DFT results

DFT (r2SCAN) run on TiNb2Cu (P4/nmm, No. 129), (111)-oriented surface finished: E_surf = 2.15 J/m2
DFT (r2SCAN) run on SnGeSi2 (Pna21, No. 33), (001)-oriented surface finished: E_surf = 1.16 J/m2
r2SCAN+rVV10 run on PbSe2 (I4/mcm, No. 140), (301)-oriented surface finished: E_surf = 0.48 J/m2
DFT (r2SCAN) run on Zr6InSb (Pm-3, No. 200), (100)-oriented surface finished: E_surf = 1.52 J/m2
DFT (r2SCAN) run on CoFe2Te3 (Imm2, No. 44), (010)-oriented surface finished: E_surf = 0.35 J/m2
DFT (r2SCAN) run on Ni3Be2Si2 (R3m, No. 160), (0001)-oriented surface, without spin polarization finished: E_surf = 1.75 J/m2
DFT (r2SCAN) run on CuAl2Si2As5 (C2, No. 5), (10-1)-oriented surface finished: E_surf = 0.83 J/m2
DFT (r2SCAN) run on FeCoSi2 (R3), (10-17) surface finished: E_surf = 2.37 J/m2
DFT (r2SCAN) run on Cu3CoAl2O6 (C2/m, No. 12), (100)-oriented surface, without spin polarization finished: E_surf = 1.19 J/m2
DFT (r2SCAN) run on CaTm5MgS8 (Immm), (001) surface finished: E_surf = 0.65 J/m2
r2SCAN+U run on CaGeN2 (P212121, No. 19), (012)-oriented surface finished: E_surf = 1.61 J/m2
DFT (r2SCAN) run on YRhC (P42/mmc, No. 131), (101)-oriented surface finished: E_surf = 1.68 J/m2
DFT (r2SCAN) run on BeCr2S4 (Fd-3m, No. 227), (100)-oriented surface (remark: may be polar) finished: E_surf = 0.97 J/m2
DFT (r2SCAN) run on Mg2GaSbN4 (I-42m, No. 121), (001)-oriented surface (remark: may be polar) finished: E_surf = 1.85 J/m2
DFT (r2SCAN) run on Tl2LuSc5Te10 (C2/m, No. 12), (201)-oriented surface (remark: may be polar) finished: E_surf = 0.33 J/m2
DFT-PBEsol run on YCoNiSi2 (I-4m2, No. 119), (103)-oriented surface finished: E_surf = 1.79 J/m2
DFT (r2SCAN) run on V3CoBe3B2 (P-62m), (11-21) surface, no spin finished: E_surf = 3.07 J/m2
DFT (r2SCAN) run on PbLa10S16 (P-4), (001) surface finished: E_surf = 0.68 J/m2
DFT (r2SCAN) run on HfTaAl6 (P4/mmm, No. 123), (111)-oriented surface finished: E_surf = 1.88 J/m2
DFT (r2SCAN) run on ZnGaO(BO3) (Pnma), (001) surface finished: E_surf = 1.01 J/m2
DFT (r2SCAN) run on CoNiPt (Ama2, No. 40), (010)-oriented surface finished: E_surf = 1.89 J/m2
r2SCAN+rVV10 run on MgSb2 (Immm, No. 71), (103)-oriented surface finished: E_surf = 0.42 J/m2
DFT-PBEsol run on Ca3YO4 (I4/mmm, No. 139), (100)-oriented surface finished: E_surf = 0.72 J/m2
r2SCAN+rVV10 run on BeFeF4 (Cmcm, No. 63), (112)-oriented surface finished: E_surf = 0.59 J/m2